Simulation summary

| Formula | Space group | System | Method | Result |
|---|---|---|---|---|
| Cr3B2 | Cmmm | (131) surface | r²SCAN | work function 4.19 eV |
| tetragonal ordered Cd<sub>0.5</sub>Zn<sub>0.5</sub>In<sub>2</sub>Se<sub>2</sub>S<sub>2</sub> | P-4 | - | DD-r2SCANH with spin-orbit coupling | calculated band gap 2.49 eV |
| Sm4RhSn4 | C2/m | (20-1) surface | GGA-PBEsol | work function 2.95 eV |
| TaNb2O6 | P-421m | (101) surface | r²SCAN | work function 4.55 eV |
| trigonal Sc<sub>3</sub>Hf<sub>2</sub>Hg<sub>2</sub>B<sub>8</sub> | P-3m1 | - | r²SCAN | bulk modulus 149 GPa |
| triclinic K<sub>2</sub>Ca<sub>4</sub>Si<sub>8</sub>O<sub>21</sub> | P-1 | - | r²SCAN | shear modulus 41 GPa; Young's modulus 104 GPa |
| triclinic MoPoO<sub>5</sub> | P-1 | - | r²SCAN | energy of formation -1.65 eV per atom |
| trigonal Zn<sub>6</sub>Ga<sub>2</sub>O<sub>9</sub> | P-31m | - | r²SCAN | calculated band gap 2.02 eV |
| Na2LiBa4AgTe4F4 | P222 | - | r2SCAN+rVV10 | density 5.23 g/cm³; energy above competing phases 29 meV/atom; cohesive energy 4.31 eV/atom |
| Ti9CdTlB16 | P3m1 | - | r²SCAN | calculated band gap 0.00 eV |
| tetragonal Cs<sub>4</sub>Ta<sub>3</sub>VN<sub>8</sub> | P-4 | - | r²SCAN | density 6.23 g/cm³; energy above competing phases 10 meV/atom; cohesive energy 5.43 eV/atom |
| L12 Pd<sub>3</sub>Au | - | - | r²SCAN | energy of formation -0.06 eV per atom |
| trigonal vanadium dioxyfluoride | P3<sub>1</sub>21 | - | r2SCAN+U | density 3.65 g/cm³; energy above competing phases 13 meV/atom |
| tetragonal Y<sub>16</sub>Bi<sub>16</sub>H | P-4m2 | non-spin-polarized | r²SCAN | volume 30.6 Å³ per atom |
| Au4Hf3O8 | R-3m | - | r²SCAN | shear modulus 39 GPa; Young's modulus 105 GPa |
| (100) monoclinic MgBAsO<sub>5</sub> surface | P2<sub>1</sub>/c | - | r²SCAN | surface energy 1.07 J/m² |